DFT results

compound	symmetry	system	theory	remark	work function [eV]
Rh2Ge	-	(100) film, approximately 11 Å thick, with Co on the outermost Rh sites	optB86b-vdW	-	4.58
Hf4ZrSTe9	-	sheet	GAM	-	4.60
FeCo4	-	(0001) film, roughly 8 Å in thickness, a {111} face of the cubic parent, outermost cobalt substituted with manganese	PBEsol	-	3.81
(10-10)-oriented Au5Ag surface	No. 189	12.9-Å-thick slab	HSE06	-	4.84
HfTiNiSi3	Amm2	(010) surface, 3.7 Å film	PBEsol	-	4.28
(10-10)-oriented TaIrRh surface	No. 194	7.6-Å-thick slab	HSE06	-	3.88
Hf2TiVN4	R-3m	(11-20) surface, 6.2 Å film	HSE06	-	3.03
(10-10)-oriented CoPd surface	No. 164	6.8-Å-thick slab	HSE06	doubtful	4.67
Sr2MgZn	-	(110) film, thickness ≈ 14 Å, indices referred to the ordered cell, Ag substituted for the outermost Zn	PBEsol	-	2.74
(11-20)-oriented FeIr2Pd surface	No. 166	6.7-Å-thick slab	HSE06	doubtful	4.56
(10-10)-oriented LuCuAl surface	No. 189	12.1-Å-thick slab	HSE06	-	3.40
(001)-oriented Ag2Cu3 surface	No. 139	8.7-Å-thick slab	HSE06	-	4.26
ScZr2Zn6	P6/mmm	(10-10) surface, 19.2 Å film	r2SCAN+rVV10	-	4.50
(11-20)-oriented IrRhCoNi surface	No. 160	6.6-Å-thick slab	HSE06	doubtful	4.49
(100)-oriented PtNi3Al4 surface	No. 139	10.3-Å-thick slab	HSE06	-	4.89
(010)-oriented Hf2NiGe2 surface	No. 12	7.8-Å-thick slab	LDA	-	4.31
Rb2MnCu2Te4	-	(110) film, thickness ≈ 8 Å, indices referred to the ordered cell, Se substituted for the outermost Te	LDA	-	4.22
CoCu2Al	-	(11-20) film, ca. 8 Å thick	LDA	-	4.25
(110)-oriented BaSr2Zn surface	No. 99	11.4-Å-thick slab	r²SCAN	-	2.56
(100)-oriented BaAuNiSn2 surface	No. 129	9.4-Å-thick slab	r²SCAN	-	3.66
(010)-oriented Pt2GeSi2 surface	No. 11	5.4-Å-thick slab	HSEsol+SOC	-	4.71
(100)-oriented Ir4CuGa3 surface	No. 139	10.6-Å-thick slab	r²SCAN	-	5.11
In6AsSb5	Amm2	(110) surface, 8.4 Å film	r²SCAN	doubtful	4.18
(11-20)-oriented Pt3Ni surface	No. 166	6.8-Å-thick slab	HSE03	-	4.80